First-principles data

r2SCAN+rVV10 predicts that the reaction Si-N + H2S → Si-SH + H-N of one molecule with one Si-N bond in non-crystalline Si$_{3}$N$_{4}$ (lowest value found among bonds of this type) (remark: this method missed its lab check on reaction energies; a learned potential made the glass; the attacked bond doesn't fully break) has an energy of reaction from the separated gas molecule and glass, negative when energetically favored of 0.36 eV.
transition-state theory on rev-vdW-DF2//r2SCAN+rVV10 gives the reaction [C4H10O3P]H* + Hf(NMe2)4 → [C4H10O3P]Hf(NMe2)3* + HNMe2 (Hf(NMe2)4 = tetrakis(dimethylamido)hafnium) at a full inhibitor layer of butylphosphonic acid (bound by BuPO3H2 + OH* → PC4H10O3* + H2O; 4.5 per nm²), less one molecule per cell, on hydroxylated monoclinic ZrO$_{2}$($\bar{1}$11) with 4.5 bridging OH nm⁻² (10 Pa gas pressure, 1.33 nm² cell) (remark: not checked against measurements; from a constrained structure, not a true saddle; the reference layer relaxed to a lower form; the top may be a constrained point on the way into the layer; with estimated vibrations) an Arrhenius activation energy for reaction from the adsorbed state (250 °C) of 0.15 eV, a log10 of the surface reaction rate constant relative to the adsorbed state, k in s⁻¹, T = 250 °C of 5.6 and a log10 of the probability of reaction per gas-surface collision at 250 °C of -7.0.
r2SCAN+rVV10 gives a Si atom (bonded to N and 3 C) of intact adsorbed SiMe3(NMe2) on pristine Al(111) (adsorbed at a surface density of 0.91 × 10¹⁴ per cm²) a d(Si–N) of 1.83 angstrom, a minimum Si–C bond length of 1.86 angstrom, a maximum bond distance r$_{max}$(Si–C) of 1.87 angstrom and a height above the topmost non-hydrogen atom of the adsorbate-free surface of 4.0 angstrom.
ωB97X-D3(BJ) gives gaseous SnH3(OH)⁻ (doublet, anion of: trihydrido(hydroxo)tin) (remark: the ion is at best metastable) a maximum integrated Hirshfeld spin density on one terminal H atom directly bound to the central Sn of 0.18 and a Hirshfeld spin on the coordinated OH group of 0.22.
r2SCAN on HSE06 geometries predicts that the complex formed by a nitrogen interstitial and a carbon interstitial (N$_{i}$–C$_{i}$) in 4H-SiC (space group P6$_{3}$mc) (4H polytype, charge 0, spin 1/2, about C1 symmetry, nucleus: C with 4 Si at 1.82 to 1.91 Å, 2.83 Å from the atom with the most spin) (remark: this charge is never the stable one) has a net unpaired spin inside the atomic Voronoi polyhedron of 0.037 electrons.
collision-limit rate theory on PBE0-D3(BJ)//ωB97X-D3(BJ) gives the gas-phase formation of Al(CH$_{3}$)$_{2}$(OOH) and HCl from Al(CH$_{3}$)$_{2}$Cl and H$_{2}$O$_{2}$ by protonolysis (remark: the same calculation in ωB97M-V missed its lab check on rates; no saddle was found, and the real rate may be far lower) an upper bound on log10(k$_{∞}$/cm³ molecule⁻¹ s⁻¹) at 100 °C of -14.0, an upper bound on log10(k$_{∞}$/cm³ molecule⁻¹ s⁻¹) at 200 °C of -13.2, an upper bound on log10(k$_{∞}$/cm³ molecule⁻¹ s⁻¹) at 300 °C of -12.7 and an upper bound on log10(k$_{∞}$/cm³ molecule⁻¹ s⁻¹) at 400 °C of -12.3.
r2SCAN+rVV10//rev-vdW-DF2 gives the reaction WO(OH)* → WO* + OH* on Si-terminated tetragonal WSi2(112) (remark: the same calculation in rev-vdW-DF2 missed its lab check) an activation energy from the adsorbed reactant of 0.54 eV.
ωB97M-V//ωB97X-D3(BJ) gives gaseous ReO(OH)⁺ (cation of: hydroxooxorhenium) a lowest-energy spin multiplicity of 4.
RPBE//rev-vdW-DF2 predicts that Hf(NH)Cl$_{3}$* → Hf(HCl)NCl$_{2}$* on Hf/N-terminated HfN(100) (remark: the program warned about an electronic state; probably too high; no saddle, and the path may rise further; the top lies below the separated reactants or products) has an energy barrier of the proposed pathway from the adsorbed reactant of 2.86 eV.
ωB97M-V//r2SCAN+rVV10 gives the reaction Sc* + 3 F* + 3 SiBr4(g) → Sc vacancy + ScBr3(g) + 3 SiFBr3(g) at a top Sc atom (originally bonded to 5 F) on ScF3(100) at its fivefold site (1.62 nm² cell) (remark: r2SCAN+rVV10 missed its lab check on which materials etch; the vacancy's form may be peculiar to r2SCAN+rVV10) a ΔE$_{rxn}$ per atom removed (overall reaction) of 4.20 eV.
r2SCAN on r2SCAN+rVV10 geometries predicts that a free-standing (101) film of 8 cation layers cut from polar orthorhombic (Pca21) HfO2 (polar axis c, with 1 HCl taken up on each face per 36 Å² cell) (remark: not checked against measurements; includes the effect of the field from its faces' net charge; it may have no barrier to the lower form; only metastable) has a surface excess energy per unit area relative to the parent crystal and gaseous HCl at 0 K, averaged over both sides of 0.869 J m⁻², a formation energy relative to monoclinic P21/c bulk and gas-phase HCl at 0 K of 308.5 meV per cation and a mean HCl uptake energy per molecule, relative to the adsorbate-free film (negative if downhill) of -2.792 eV.
RPBE//rev-vdW-DF2 gives the reaction Ir(EtCp)(cod)* → Ir(EtCp)* + cod* on Ir(111) precovered with 7.4 O per nm² (1.61 nm² cell, cod: 1,5-cyclooctadiene) (remark: DFT didn't follow the whole path; it binds differently on the clean surface; the clean surface's value is doubtful) a difference in gas-referenced transition-state energy between the covered and clean surfaces (covered − clean) of -0.38 eV.
ωB97M-V/SMD//B3LYP-D4 gives the aqueous cleavage of the Ti-N bond of Ti(OOH)(OH)2-NHTi(OH)3 (a cluster model of titanium nitride in peroxide) by HCl (3 extra explicit H2O, [preassociated etchant] = 1 M, via initial coordination of the entering group to the metal) (remark: this method missed its lab check; includes the metal's uptake of water; the metal may hold too few waters; forms with a further bridge, which can be much lower, were left out) a ΔG(separated reactants → reactant complex) at 25 °C of -17.5 kJ/mol, an activation free energy from the separated reactants to the first transition state (Ti–Cl bond formation) at 25 °C of 11.4 kJ/mol, a ΔG(separated reactants → intermediate) at 25 °C, with the bond still intact and a new ligand other than water on the metal of -30.3 kJ/mol, a Gibbs free energy of TS2 (Ti–N bond cleavage) relative to the separated reactants at 25 °C of 7.5 kJ/mol and a free energy of the product complex with respect to the isolated reactants at 25 °C of -61.8 kJ/mol.
r2SCAN+rVV10 predicts that an inhibitor layer of 3-hexyne (bound by hexyne → C6H9* + ½ H2) on bare Ru(0001) surface (cell footprint 1.57 nm²) (remark: this method missed its lab check on layers' densities and losses) has a full-layer coverage, until sites run out or further molecules gain over 2.0 eV less than the first of 3.2 molecules per nm².
HSE06 on r2SCAN+rVV10 geometries predicts that a freestanding (110) film of cubic-phase CeO$_{2}$ (fluorite, space group Fm-3m) with a thickness of 7 cation layers (uncovered surfaces) (remark: not checked against measurements) has a surface energy (mean of both faces) of 1.2 J m⁻², an energy relative to the bulk cubic (fluorite, Fm-3m) phase of 436.7 meV per cation and an abs(E$_{vac}$(top face) − E$_{vac}$(bottom face)) of 0.00 eV.
r2SCAN+rVV10 predicts that the reaction O-H* + Hf(MeCp)2Me(OMe) → O-Hf(MeCp)2Me* + MeOH (Hf(MeCp)2Me(OMe) = methoxo(methyl)bis(methylcyclopentadienyl)hafnium) at a full inhibitor layer of bis(dimethylamino)dimethylsilane (bound by SiMe2(NMe2)2 + H* → SiC4H12N* + C2H7N; 2.1 per nm²), less one molecule per cell, on a-SiO$_{2}$ slab with 4.1 surface OH per nm² (cell footprint 1.45 nm²) (remark: one patch of a glass that a learned potential made; the reference layer relaxed to a lower form; the slab has a lower form) has a QTAIM charge of the reacting H atom at the transition state of 0.65 e and a QTAIM charge of the reacting Hf atom at the transition state of 2.27 e.
transition-state theory with Eckart tunneling on PBE0-D3(BJ)//ωB97X-D3(BJ) gives the gas-phase protolysis SiH2Cl2 + HN(CH3)2 → SiH2ClN(CH3)2 + HCl (remark: the same calculation in ωB97M-V missed its lab check on rates) a decadic logarithm of the reaction rate constant in cm³ per molecule per second at 100 °C in the high-pressure limit of -14.4, a decadic logarithm of the reaction rate constant in cm³ per molecule per second at 200 °C in the high-pressure limit of -14.4, a decadic logarithm of the reaction rate constant in cm³ per molecule per second at 300 °C in the high-pressure limit of -14.4 and a decadic logarithm of the reaction rate constant in cm³ per molecule per second at 400 °C in the high-pressure limit of -14.3.
r2SCAN+rVV10 gives wurtzite Al$_{0.75}$Sc$_{0.25}$N doped with 8.33% Ga on the cation sites ((0001) growth plane, +3% biaxial strain, one quasi-random Al$_{32}$Sc$_{12}$Ga$_{4}$N$_{48}$ simulation cell, free of domain walls) (remark: not checked against measurements) a stress-form piezoelectric constant (e33) of 3.05 C m⁻², a stress-form piezoelectric constant (e31) of -0.59 C m⁻², a stress-form piezoelectric constant (e15) of -0.09 C m⁻² and an e31,f piezoelectric coefficient of a substrate-clamped film of -2.62 C m⁻².
r²SCAN predicts that Nb-segregated Mo(110)/3C-SiC(111) coincidence interface, Si-terminated (most open Mo site, solute density 1/0.84 nm⁻², coincidence cell 6:5, twist 19.5°, ε(SiC) = 2.3%, 0.2%) (remark: not checked against measurements; an idealized interface, with no sites tried inside the SiC) has a dopant or impurity segregation energy, bulk Mo substitutional site as zero (negative if trapped) of -0.23 eV.
GGA-PBEsol gives AlB2-type BaGa$_{2}$ (space group P6/mmm) (geometry optimized at the r²SCAN level) a (ρ₀λ)_a, constant mean free path of 20.2 ×10⁻¹⁶ Ω m², a ρ₀λ product along c (constant mean free path approximation) of 47.7 ×10⁻¹⁶ Ω m² and a ρ$_{0λ}$ from the directionally averaged conductivity in the constant-mean-free-path approximation of 25.0 ×10⁻¹⁶ Ω m².
ωB97M(2)//PBE0-D3(BJ) predicts that the gas-phase reaction TaCl4(hmds) → TaCl4 + hmds (hmds: bis(trimethylsilyl)amido) (remark: not checked against measurements) has a bond dissociation energy at 298 K (as an enthalpy) of 389.5 kJ/mol.
optB88-vdW//rev-vdW-DF2 predicts that the reaction RhCp(CO)2(g) + AlI3(g) + 1/2 H2(g) → RhAl(s) + CpH(g) + 2 CO(g) + 3/2 I2(g) (remark: this method missed its lab check, putting depositions too far uphill) has a ΔE$_{rxn}$ (electronic) of 2.00 eV, a reaction Gibbs energy at 200 °C with all gaseous species at partial pressures of 1 bar of 0.72 eV, a reaction Gibbs energy at 300 °C with all gaseous species at partial pressures of 1 bar of 0.47 eV and a reaction Gibbs energy at 400 °C with all gaseous species at partial pressures of 1 bar of 0.22 eV.
HSE06 predicts that a carbon interstitial (C$_{i}$) in beta-Ga$_{2}$O$_{3}$ (total spin moment of 0 μB in the +2 charge state and 1 μB in the +1 charge state) (remark: one charge is never the lowest (negative U); the host also self-traps holes; such barriers missed their lab check, and real ones can be far lower) has a classical activation energy for hole capture at charge +1, from the CC diagram of 1.00 eV.
r2SCAN ΔSCF on HSE06 geometries gives an O atom (bonded to 2 Si at 1.57 to 1.58 Å with an angle of 156°; 3.8 Å from the defect's centre; 2.8 Å into the amorphous SiO2 from the interface at the Si face (0001) of 4H-SiC) at a Si dangling bond (backed by three C) with added F (charge 0; 0.1 Å into the amorphous SiO2 from the interface at the Si face (0001) of 4H-SiC) in a stack of SiO$_{2}$ on 4H-SiC(0001) and (000-1) (model 3) (remark: atoms' shifts narrowly missed their lab check; one small model of the interface) a ΔE$_{B}$(O 1s) relative to the same atom in the defect-free system of -0.04 eV.
HSE06 gives TiN(001)/a-HfO$_{2}$/TiN(001) stack with 5.2 excess O nm⁻² and an interstitial N (at interface 1, 1.2 Å away from the last atomic plane of the electrode, 8.6×10¹³ cm⁻²) (remark: one site in one model; includes another atom's leaving its site; includes a wider rearrangement of the stack; not checked against measurements) a defect formation energy, E$_{F}$ set by the metal electrode, μ from the total energy of the N$_{2}$ molecule of 1.41 eV.
HSE06 on r2SCAN geometries gives SnO2 (P42/mnm) with Br on 3.12% of the O sites (1.7×10²¹ cm⁻³) (periodic array of neutral dopants, at the undoped r2SCAN lattice, site symmetry m, no spin-orbit coupling) (remark: this method missed its lab check; another form is close in energy, and other methods may prefer it) an E$_{F}$ − E$_{V}$ of 4.270 eV, an upward shift of the absorption onset energy of 1.679 eV, an electron optical effective mass of 0.435 m_0 and a ħω_p of 2.34 eV.
rev-vdW-DF2 gives the reaction CH3C(CH3)OH* → CH3C(CH3)O* + H* on W(110) (remark: not checked against measurements) a ΔE$_{rxn}$ (species adsorbed separately) of -1.33 eV.
ωB97M(2)//PBE0-D3(BJ) gives the gas-phase reaction AlH3(NEtMe2) + H2O → AlH2(OH)(NEtMe2) + H2 (remark: not checked against measurements; the barrier from the reactants' complex may be much higher) a Δ‡H (one step, 298 K, from separated reactants) of 36.8 kJ/mol.
LAK ΔSCF on r2SCAN geometries gives an O atom (neighbours Zn at 1.85 Å (which has 3 O), Zn at 1.93 Å (4 O), In at 2.04 Å (4 O); 2.91 Å from the defect) at an O vacancy (charge 0; the missing O was bonded to 1 In and 1 Ga; nearest metals In at 1.6 Å, Ga at 1.6 Å, In at 3.2 Å, Zn at 3.6 Å and Ga at 3.8 Å) in underdense amorphous InGaZnO$_{4}$ of density 4.75 g/cm³ (remark: not checked against measurements; a learned potential made the glass) a core-electron binding energy shift ΔCEBE of O 1s from the O mean in the defect-free film of 0.44 eV.
transition-state theory on ωB97M-V//r2SCAN+rVV10 with a CCSD(T) cluster correction predicts that the reaction SnH3* → SnH* + H2(g) (elimination from an adsorbed fragment; the group's H leaves with one of its own H atoms) at the two atoms of one dimer (Si-SnH3 and Si-H) on otherwise H-covered Si(001)-2×1 (2.36 nm² cell) (remark: not checked against measurements; a higher saddle may lie on the way; a lower path may exist; the surface rearranged as it relaxed) has a base-10 logarithm of the barrier-crossing rate constant in s⁻¹ at 400 °C of 2.1, a base-10 logarithm of the barrier-crossing rate constant in s⁻¹ at 600 °C of 4.6, a base-10 logarithm of the barrier-crossing rate constant in s⁻¹ at 800 °C of 6.1 and a base-10 logarithm of the barrier-crossing rate constant in s⁻¹ at 1000 °C of 7.2.
PBEsol ΔSCF on r2SCAN geometries predicts that the complex formed by a substitutional tin atom and a substitutional oxygen atom (SnC–OC) in C (space group Fd$\bar{3}$m) (charge 0, atom: Sn with 1 O at 1.88 Å and 6 C at 1.90 to 2.49 Å, part of the defect) (remark: such values missed their lab check, which had only other elements) has a Sn 3d BE shift referenced to the tin-on-carbon defect with charge 0 of 0.14 eV.
ωB97M-V//r2SCAN+rVV10 predicts that the reaction Zn* + F* + Hacnac(g) → Zn(acnac)* + HF(g) (acnac = 4-iminopent-2-en-2-olate) at a top Zn atom (originally bonded to 4 F and 1 O) on fluorinated wurtzite ZnO(10$\bar{1}$0) with 11.9 F/nm² (simulation cell with a 1.34 nm² cross-section parallel to the surface) (remark: not checked against measurements; the surface is metastable, as it has a lower form) has a reaction energy of ligand uptake of -0.65 eV.